First-principles data

We ran r²SCAN on a Zn atom (bonded to 4 O; 3.87 Å from the defect) at interstitial H (charge -1; as a hydroxyl; nearest metals Zn at 2.4 Å, Zn at 2.4 Å, Zn at 2.4 Å, Zn at 2.6 Å and Zn at 2.7 Å) in amorphous In-Zn oxide (In:Zn = 1:5) (remark: not checked against measurements; a learned potential made the glass; metals trap two of the electrons, and in HSE06 such forms are almost never as stable as charge +1; includes a lasting rearrangement of the glass; without the cell's charged background, about 0.2 eV higher per unit of positive charge; with the core hole its sign may differ) and found that its initial-state chemical shift of the Zn 1s binding energy from its mean in the defect-free film is -0.18 eV and its initial-state ΔBE(Zn 1s) vs. the same atom without the defect is 0.00 eV.